Calculated properties

## YCoSi2 [Cmcm]
r2SCAN + Boltzmann transport results
remark: this method missed its lab check
phonon-limited electrical resistivity along a at 295 K: 20.5 micro-ohm cm
electrical resistivity due to phonon scattering at 295 K, current along b: 72.1 micro-ohm cm
c-axis phonon-limited resistivity at 295 K: 15.5 micro-ohm cm
phonon-limited electrical resistivity at 295 K, averaged over directions: 23.6 micro-ohm cm

## clean Rh(111) surface, band of the Al-C stretch of CH3 bonded to Al (mixed with the rock of CH3 bonded to Al; one mode per cell) at the reacting site after the step AlMe3 → AlMe2* + Me*, 1.0 nm² supercell
r2SCAN+rVV10 results
remark: the product may have lower forms
average length of the bonds undergoing the stretching vibration: 1.948 Å
longitudinal Cartesian force constant between the bonded atoms: 12.1 eV/Å²
relative contribution of the named vibration to the band: 48 %

## ZrO2 [P42/nmc], tetragonal structure, in tension along [100], other stresses relaxed
DFT-r2SCAN results
remark: past the first instability in r2SCAN
true tensile stress σ at ε = 17.5%: 22.2 GPa
true tensile stress σ at ε = 20%: 23.2 GPa
true tensile stress σ at ε = 22.5%: 24.5 GPa
true tensile stress σ at ε = 25%: 25.8 GPa
true tensile stress σ at ε = 27.5%: 26.9 GPa
true tensile stress σ at ε = 30%: 27.4 GPa

## TaN [P-62m], Li_{i} diffusion
optB86b-vdW on r2SCAN geometries results
remark: not checked against measurements
migration barrier E_m (∥ [001]): 1.00 eV
migration barrier in all three dimensions: 2.17 eV

## As2Se3 (amorphous), reaction Se-Se + HF → Se-F + H-Se of one molecule with one Se-Se bond, at one 2.37 Å bond picked as typical, with the attacked Se bonded to 1 Se and 1 As, and the leaving Se to 1 Se and 1 As at an angle of 90° to the bond, in the product
r2SCAN+rVV10 results
remark: a learned potential made the glass
internuclear distance r(Se–Se), attacked atom to leaving atom: 3.59 Å
interatomic distance from the attacked Se center to the F of the reacting molecule: 1.86 Å
F–H distance (F from the molecule, H the transferred atom): 2.40 Å
r(leaving Se···transferred H): 1.49 Å

## N at the O site near the SiO2-on-GaN polar-face interfaces, interface 1 between GaN (Ga face, (0001)) and amorphous SiO2, 2.3 Å into the SiO2, 2 Si nearest neighbours
DFT-r2SCAN results
remark: one site in one model; shallow levels aren't counted
stable charge state at the VBM of GaN: 0.00 e
equilibrium charge state with E_F at the conduction band edge of GaN: -1 e

## CH3N(CH3)CH2CH(ads) → CH3N(CH3)CHCH(ads) + H(ads) on Al-terminated NiAl(100)
r2SCAN+rVV10//rev-vdW-DF2 results
remark: not checked against measurements
ΔE_rxn (species adsorbed separately): -0.38 eV

## aqueous cleavage of the Si-O bond of Si(OH)3-OGe(OH)3 (a cluster model of SiGe's oxide) by two HF, reactants plus 3 explicit H2O, preformed etchant complex conc. 1 M, associative mechanism
ωB97M-V/SMD//B3LYP-D4 results
remark: this method missed its lab check; the change with temperature is unreliable; a lower path may exist
Δ‡G at 80 °C (greatest increase from the reactants or any preceding local minimum): 64.0 kJ/mol
log₁₀(k_TST/s⁻¹) per bond (80 °C, [preassociated etchant] = 1 M): 3.4

## single F atom on free-standing graphene with a divacancy whose 4 edge carbons are substituted by O
rev-vdW-DF2 on r2SCAN+rVV10 geometries results
remark: r2SCAN+rVV10 missed the one such barrier measured; the atom probably desorbs more easily than it passes; partly strain, at r2SCAN+rVV10's lattice constant
barrier to cross the sheet from the site where it first adsorbs: 4.27 eV

## Si, Al at a substitutional site next to the C interstitial, total spin moment of 1 μB in the 0 charge state and 0 μB in the -1 charge state, with a metastable structure in the 0 charge state
DFT-HSE06 results
remark: such values missed their lab check
0 K emission peak width (FWHM) for capture of a CBM electron by the 0 charge state: 0.13 eV
photoluminescence linewidth at 0 K for recombination of a valence-band hole with the defect in charge state -1: 0.13 eV

## monolayer CuAlP2S6 in the CuInP2S6 structure, homogeneous polarization reversal with the lattice held fixed
DFT-r2SCAN results
remark: not checked against measurements
polarisation switching barrier: 213.83 meV per 10-atom cell

## TiBr4* → TiBr3* + Br* on H-precovered, Al-terminated Al3Ti(110) (17.1 H/nm²), 1.4 nm² surface supercell
rev-vdW-DF2 results
remark: this method missed its lab check on clean surfaces' barriers; the layer rearranges into a higher form than its reference, and a lower one may exist; the search may have missed a lower arrangement of the layer; it binds differently on the clean surface; the clean surface's value is doubtful
E_TS(covered) − E_TS(clean), both relative to the gas phase: 1.30 eV

## adsorbate-free α-quartz SiO2(0001) terminated by siloxane bridges, etch step (*O)3SiF + HF(g) + HF(g) → (*O)2SiF2 + *OH + HF(g) (HF breaking the Si-O back bond, with a second HF as the proton's relay; once the site has reacted with 1 HF), 1.44 nm² supercell
r2SCAN+rVV10 results
remark: not checked against measurements; a better way to the gas may need less
desorption energy of the gas-phase product: 0.37 eV

## hydrogen interstitial defect in a-Sn-Zn-O, Sn/Zn = 1/2, averaged over sites
r2SCAN + transition-state theory results
remark: a learned potential made the glass; not checked against measurements; in r2SCAN it would probably ionise first at some sites
lg(k/s⁻¹) for the lowest-barrier H jump from metal to metal at 100 °C in charge state -1: 0.6
lg(k/s⁻¹) for the lowest-barrier H jump from metal to metal at 250 °C in charge state -1: 4.2
lg(k/s⁻¹) for the lowest-barrier H jump from metal to metal at 400 °C in charge state -1: 6.2

## polar orthorhombic Hf0.5Zr0.5O2(001) thin film (space group Pca2_1) with silicon-terminated CoSi2(001) top and bottom electrodes shorted together, 8 cation planes thick, ordered alloy, fluorite-type CoSi2 strained to fit the film, abrupt single-domain model, polarization counted from cubic fluorite, with 1/2 O removed and 1/2 F added for each outermost cation at its top interface, polarized away from the top interface
TASK on r2SCAN+rVV10 geometries results
remark: not checked against measurements; the electrode is strained by up to 5.1%
out-of-plane electric field in the film (negative when opposite to the polarization): 2.1 MV/cm

## non-polar orthorhombic HfO2 (space group Pbcn) co-doped with 3.12 cat.% Si and 3.12 cat.% Sn, fully relaxed, single Hf30SiSnO64 SQS
r2SCAN+rVV10 results
average Bader charge of Si: 3.31 e
average Bader charge of Hf: 2.74 e
average Bader charge of Sn: 2.62 e
average Bader charge of O: -1.38 e

## regular O atom (as a self-trapping site) near the interface of amorphous HfO2 on amorphous SiO2, interface 2, depth 0.6 Å into a-HfO2, CN(Hf) = 1, CN(Si) = 1
DFT-HSE06 results
remark: one site in one model; the glass itself may hold the carrier; this method missed its lab check
(+1/0) charge transition level above the VBM of amorphous HfO2: 0.21 eV
energy from the +1/0 transition level up to the amorphous HfO2 CBM: 5.34 eV
(+1/0) charge transition level above the VBM of amorphous SiO2: 0.69 eV
energy from the +1/0 transition level up to the amorphous SiO2 CBM: 6.78 eV

## HfZrO4 [Pc], Al on Zr's site next to interstitial H, net spin 1 μB at charge +1 and 0 μB at charge 0
DFT-HSE06 results
remark: the same atoms are lower as another defect; such barriers missed their lab check, and real ones can be far lower
ΔE_b for electron capture, q = +1 (classical, from potential energy curves along the configuration coordinate): 1.51 eV

## vacancy on the Si site near the SiO2-on-4H-SiC(11-20) interface, interface 1, 2.3 Å deep in SiC (4H polytype), site with C coordination number 4
DFT-r2SCAN results
remark: one site in one model; the defect moves or rebonds away from this site; its rebonding leaves an atom further out short of a bond; a broken-symmetry spin state; the same calculation in HSE06 missed its lab check
effective correlation energy U for defect charge q = +1: 0.74 eV
effective correlation energy U for defect charge q = 0: 0.33 eV

## wurtzite GaN [P63mc], Fe on Ga's site next to Mg on Ga's site, charge 0, Cs symmetry, atom: the defect's Mg, with 4 N as neighbours
DFT-r2SCAN results
Einstein frequency along the stiffest axis (all other atoms fixed): 412 cm⁻¹
single-atom vibrational frequency along the axis of intermediate stiffness with all other atoms frozen: 385 cm⁻¹
Einstein wavenumber along the softest principal axis (all other atoms fixed): 348 cm⁻¹

## N-on-O substitutional defect near the amorphous HfO2/amorphous InGaZn4O7 heterointerface, 0.8 Å from interface 2 in a-InGaZn4O7, coordinated by 1 Hf, 1 In and 2 Zn
TASK results
remark: one site in one model; includes a wider rearrangement of the stack; not converged with the cell's size; the same calculation in HSE06 missed its lab check
effective correlation energy U for defect charge q = +4: 0.93 eV
effective correlation energy U for defect charge q = +3: -0.28 eV
effective correlation energy U for defect charge q = +2: 0.41 eV
effective correlation energy U for defect charge q = +1: -0.53 eV

## thermal atomic layer deposition of Ru on Ru(0001) from Ru3(CO)12 and NH3, with Ru3(CO)12 dosed first, doses: 10 Pa for 2 s then 100 Pa for 10 s, with 5 s purges
a mean-field microkinetic model on optB88-vdW//rev-vdW-DF2 (worse than guessing on published processes) results
remark: this model missed its lab check; the model has no sink for the precursor's carbon, so any that stays limits growth; unlimited, CVD-like growth from an endless supply of gas, with solid C favoured
net growth per cycle (GPC) of Ru at 400 °C: 140000 atoms/nm²

## a-InGaO (In:Ga = 1:2), O atom (bonded to 1 In and 3 Ga; 2.74 Å from the defect) at an O vacancy holding one H (charge +1; as H on metal; the missing O was bonded to 1 In and 2 Ga; nearest metals Ga at 1.9 Å, In at 2.3 Å, Ga at 2.5 Å, Ga at 2.8 Å and Ga at 3.5 Å)
DFT-r2SCAN results
remark: not checked against measurements; a learned potential made the glass; without the cell's charged background, about 0.2 eV higher per unit of positive charge; with the core hole its sign may differ
O 1s BE shift (initial state only) vs. mean O BE of the defect-free film: 0.53 eV
initial-state O 1s core-level shift (CLS) from the same atom's binding energy in the pristine structure: -0.05 eV

## hydrogenated amorphous silicon carbide (SiC:H) with 42% H (modelled as Si40C44H60), reaction Si-Si + HBr → Si-Br + H-Si of one molecule with one Si-Si bond, at one 2.39 Å bond picked for a low transition state, for a low product and as typical, with the attacked Si bonded to 2 C and 2 Si, and the leaving Si to 1 H, 2 C and 1 Si at angles of 98°, 116° and 116° to the bond
PBE0-D3(BJ) on r2SCAN+rVV10 geometries results
remark: barely checked against measurements; the glass is a bond-switching model; probably about 0.2 eV too low, to judge by coupled cluster on molecules
transition state energy E_TS (referenced to the free gas and pristine glass): 1.25 eV
activation energy E_a from the lowest-energy pre-reaction state at the bond: 1.03 eV